Calculated properties

| compound | space group | system | functional | result |
|---|---|---|---|---|
| perovskite SnBaO$_3$ | - | - | HSE06 | E$_f$ -2.25 eV per atom |
| Sc2TeSe2 | Immm | temperature: 300 | Boltzmann equation in the hybrid HSE06 | HSE06-BTE ⟨κ$_l$⟩ at room temperature 5.79 W m-1 K-1; lowest principal lattice thermal conductivity (LTC) at room temperature from an HSE06 phonon BTE calculation 3.94 W m-1 K-1; ratio of maximum to minimum directional lattice thermal conductivity at room temperature from the Boltzmann transport equation with HSE06 1.73; average fractional linewidth Γ/ω at room temperature from the HSE06 phonon BTE 2.69 %; relative coherence contribution to the lattice thermal conductivity at room temperature (BTE, HSE06) 2.52 % |
| Cu2BeO2 | I41/acd | - | r²SCAN | E$_f$ -1.33 eV per atom |
| Ni$_4$MnMgGe$_2$ | Fd$\bar{3}$m, cubic | - | r2SCAN, at 300 K with vibrations | V(300 K) from r2SCAN with phonon contributions 12.45 Å^3/atom |
| filled skutterudite Ru$_4$ThP$_{12}$ | - | no spin | r²SCAN | E$_f$ -0.78 eV per atom |
| W$_3$Gd$_2$O$_{12}$ | Ia$\bar{3}$d, cubic | - | r²SCAN | wavenumber of the softest optical phonon 17 cm^-1 |
| Zr$_4$Na$_3$Se$_7$ | C2/m, monoclinic | (20$\bar{3}$) surface | r²SCAN | specific surface energy 0.46 J/m2 |
| Mg$_{13}$GeO$_{12}$ | R$\bar{3}$m, rhombohedral | - | r²SCAN | difference in %R between polarizations (λ = 555 nm) 22 points |
| V$_2$NbBi$_2$RbCs$_2$O$_{12}$ | C2/c, monoclinic | temperature: 300 | Boltzmann equation in r2SCAN | average κ$_L$ at room temperature (BTE, r2SCAN) 0.88 W m-1 K-1; smallest principal value of the lattice thermal conductivity tensor at room temperature from the Boltzmann transport equation with r²SCAN 0.75 W m-1 K-1; ratio of κ$_L$ in the most conductive direction to that in the least conductive at room temperature (Boltzmann transport, r²SCAN) 1.49; mean relative phonon linewidth at room temperature (BTE, r2SCAN) 4.70 %; fraction of the phonon thermal conductivity carried by interband tunneling at room temperature (r2SCAN BTE) 41.63 % |
| ReWTa$_2$ | Cmmm, orthorhombic | - | r²SCAN | net spin moment 0.00 μB/atom |
| Be$_5$Te$_4$Se | I$\bar{4}$m2, tetragonal | - | r2SCAN+rVV10 | calculated band gap 2.23 eV |
| UB$_{12}$ | Fm$\bar{3}$m, cubic | - | Meep, on r2SCAN | wire-grid polarisation extinction ratio for 365 nm light 31.5 dB; wire-grid polarizer transmittance at 365 nm 66 % |
| filled skutterudite Ru$_4$LaP$_{12}$ | - | - | r²SCAN | net spin moment 0.00 μB/atom |
| SrCaO$_4$ | C2, monoclinic | gap: G0W0 | the Bethe-Salpeter equation (on r2SCAN's bands) | BSE-calculated electron–hole binding energy of the lowest-lying spin-singlet exciton 2.082 eV; E(first bright exciton) − E(S$_1$) 1427 meV; energy of the first non-dark singlet exciton relative to the lowest singlet 0.000 meV; total oscillator strength f$_{tot}$ of the first bright exciton 0.11 per nm³; oscillator strength of the first bright exciton along its strongest polarization direction 0.3 per nm³; energy of the lowest singlet exciton relative to the lowest triplet 1095.0 meV |
| NiMo$_7$Sc$_2$ | P4/mmm, tetragonal | - | r²SCAN | modulus of rigidity 93.8 GPa; Young modulus 242 GPa |
| Pb2BiIn3S8 | C2/m | - | r²SCAN | low-frequency dielectric constant 63.5 |
| Ga$_3$RhRu$_3$Nb | R$\bar{3}$m, rhombohedral | - | PBEsol | B$_0$ 237 GPa |
| IrYH$_6$ | F$\bar{4}$3m, cubic | - | r2SCAN with the gap of HSE06, with independent particles | 193 nm k value of the film 0.61; film n at 193 nm 3.51 |
| Mn4GeSi3 | R3 | (11-23) surface | r²SCAN | specific surface energy 1.60 J/m2 |
| C11b CuHf$_2$ | - | - | r2SCAN+rVV10 | B$_0$ 130 GPa |
| In3AsS3 | Cm | - | perturbation theory (r2SCAN) | high-frequency dielectric constant ε$_∞$ used in the AMSET calculation 6.6 |
| AlCaLiSb$_2$ | P3m1, trigonal | temperature: 300, grain: 50 | Boltzmann equation in PET-MAD, on a structure that the potential relaxed and DFT didn't | κ$_C$/(κ$_P$ + κ$_C$) at room temperature (phonon BTE, ML potential) 0.83 %; relative contribution of four-phonon processes to the scattering of heat-carrying modes at room temperature, from the Boltzmann transport equation with a machine-learned potential 8.1 %; phonon mean free path at 50% cumulative lattice thermal conductivity at room temperature (BTE, machine-learning potential) 42.6 nm; MLIP lattice thermal conductivity in the a direction at room temperature from the phonon BTE 6.34 W m-1 K-1; κ$_{lat}$ along the b axis at room temperature from the phonon Boltzmann equation with a machine-learned potential 6.34 W m-1 K-1; MLIP-based BTE lattice thermal conductivity along c at room temperature 4.27 W m-1 K-1 |
| CuPt-ordered InGaP2 | R3m | bands: hse06, direction: fastest, kelvin: 300, field: 20, length: 50 | ensemble Monte Carlo (on r2SCAN's valleys corrected by HSE06) | average electron velocity over the first 50 nm at 20 kV/cm 1.92 10⁷ cm/s; Monte Carlo electron mobility along the field 3800 cm2/V·s |
| OsO$_2$Br$_2$ | I4/mmm, tetragonal | - | r2SCAN+rVV10 | modulus of rigidity 41 GPa; Young modulus 103 GPa |